Calculated properties

At the rVV10 level, a P atom occupying a Te lattice site (PTe) (site 4 of 4) in ordered GaTe0.5Se0.125S0.375 (Pm) (1 in every 8 substituted) shows a substitution energy of 0.8 eV.
According to r²SCAN+SOC, La substituting for Y in YCuSi (P63/mmc) (1 in 8) has a substitution energy of 0.4 eV.
At the N12 level, N substituting for S (site 4 of 6) in ZrSn4S6Se4 (P3m1) (1 in 18) (remark: doubtful: it includes the strain energy of another functional's geometry) shows a substitution energy of 2.9 eV.
According to optB88-vdW, an As atom occupying a Te lattice site (AsTe) (site 1 of 5) in MgCd5SeTe5 (Pm) (1 in every 10 substituted) has a substitution energy of 1.4 eV.
At the SCAN level, a Hg atom occupying a Li lattice site (HgLi) (next to 6 Cl) in ordered LiCl0.75Br0.25 (Pm-3m) (1 in every 16 substituted) (remark: doubtful: it includes the strain energy of another functional's geometry) shows a substitution energy of 4.5 eV.
According to rVV10, a Sc atom occupying a Mo lattice site (Sc_Mo) (site 1 of 2) in ordered MoVS3.5Se0.5 (P3m1) (1 in every 6 substituted) has a substitution energy of -0.1 eV.
According to r2SCAN, an Y atom occupying a Tb lattice site (YTb) in C15 TbAl2 (1 in every 8 substituted) has a substitution energy of -0.1 eV.
According to HSE06, Se substituting for S (site 1 of 6) in Na2In2SiS6 (Cc) (1 in 24) has a substitution energy of 0.1 eV.
At the LDA level, a Hg atom occupying an Al lattice site (HgAl) in SrAlGeH (P3m1) (1 in every 18 substituted) (remark: doubtful: it includes the strain energy of another functional's geometry) shows a substitution energy of 1.0 eV.
According to PET-OMat-S (machine-learned potential), a Ba atom occupying a Na lattice site (BaNa) in Rb2Na2ThO4 (C2/m) (1 in every 6 substituted) has a substitution energy of -0.4 eV.
According to TM, a Ge atom occupying an As lattice site (GeAs) (next to 3 Hf and 3 Y) in Y5Hf3As8 (R-3m) (1 in every 16 substituted) (remark: doubtful: it includes the strain energy of another functional's geometry) has a substitution energy of 0.9 eV.
At the HSE06+D3(BJ) level, S substituting for Se in P2Se (P21/m) (1 in 8) shows a substitution energy of -0.3 eV.
At the SOGGA level, a Hf atom occupying a Zr lattice site (HfZr) (site 3 of 5) in ScZr12Zn3 (P4/mmm) (1 in every 24 substituted) (remark: doubtful: it includes the strain energy of another functional's geometry) shows a substitution energy of 0.1 eV.
According to MACE-MPA-0+D3(BJ) (machine-learned potential), Br substituting for Te in ZnSb2Te (R3m) (1 in 7) has a substitution energy of -0.9 eV.
At the r²SCAN+D3(BJ)-ATM level, a S atom occupying an As lattice site (SAs) (site 2 of 5) in In4Al3P2As5 (P1) (1 in every 10 substituted) (remark: doubtful) shows a substitution energy of 0.1 eV.
According to HSE06, a Cl atom occupying a Te lattice site (ClTe) in ordered ScTe0.5Se0.5 (P63/mmc) (1 in every 8 substituted) has a substitution energy of 0.7 eV.
At the PBEsol level, Y substituting for In (4-fold site) in InTe (I4/mcm) (1 in 16) shows a substitution energy of -2.1 eV.
According to PBEsol, a Cl atom occupying a F lattice site (ClF) (site 1 of 4) in MgAu2F8 (P21/c) (1 in every 32 substituted) has a substitution energy of 1.5 eV.
At the PBEsol level, Lu substituting for Mo in scheelite-type BaMoO4 (I41/a) (1 in 4) shows a substitution energy of 5.1 eV.
At the r²SCAN+rVV10 level, a Se atom occupying a Te lattice site (SeTe) (3-fold site) in Sn2Te3 (R-3m) (1 in every 21 substituted) shows a substitution energy of -0.2 eV.
According to r2SCAN, a B atom occupying a C lattice site (BC) (site 2 of 6) in Al4Hf2ZrC6 (R3m) (1 in every 24 substituted) has a substitution energy of 2.3 eV.
According to r²SCAN+rVV10, Se substituting for At in Fr2LiYAt6 (Fm-3m) (1 in 24) (remark: doubtful: it includes the strain energy of another functional's geometry) has a substitution energy of 1.7 eV.
At the PBEsol level, an Al atom occupying a Ga lattice site (AlGa) in MnGaGe (P4/nmm) (1 in every 8 substituted) shows a substitution energy of -0.2 eV.
At the HSE06+D3(BJ) level, an As atom occupying an O lattice site (AsO) in AgNCO (P21/m) (1 in every 8 substituted) (remark: doubtful: it includes the strain energy of another functional's geometry) shows a substitution energy of 2.0 eV.
At the HSE06 level, Cl substituting for Se (site 4 of 4) in Mg3Pb4S3Se4 (Cm) (1 in 12) shows a substitution energy of -0.1 eV.
According to r2SCAN, Ge substituting for Sn in BaAu2Sn (P63/mmc) (1 in 8) has a substitution energy of 0.5 eV.
At the PBEsol level, a Ti atom occupying a Lu lattice site (TiLu) in La2YLuO6 (P21/c) (1 in every 4 substituted) shows a substitution energy of 1.9 eV.
According to BEEF-vdW, a Te atom occupying a P lattice site (TeP) in Ga3N2P (Imm2) (1 in every 5 substituted) (remark: doubtful: it includes the strain energy of another functional's geometry) has a substitution energy of 2.3 eV.
At the PBEsol level, a Br atom occupying a S lattice site (BrS) (site 3 of 3) in Cd5ZnS5Se (R3) (1 in every 10 substituted) shows a substitution energy of 0.8 eV.
According to SevenNet-l3i5+D3(BJ) (machine-learned potential), an O atom occupying a N lattice site (ON) (site 3 of 3) in ordered Sc0.6Al0.4N (R-3m) (1 in every 20 substituted) has a substitution energy of -2.7 eV.
At the HSE06 level, Ir substituting for Rh (next to 12 Rh) in Rh3Pd (P4/mmm) (1 in 24) shows a substitution energy of -0.2 eV.
According to PBEsol, Ga substituting for Ge (5-fold site) in Ca2Ir4ZnGe3 (C222) (1 in 9) has a substitution energy of 0.4 eV.